Computed values

We ran DFT-r2SCAN on the (110) surface of Bi3Te2Se2 (C2/m) (12.5 Å film) and found that its density of states N(E) averaged over approximately E_F ± 0.2 eV is 0.311 states/eV per atom.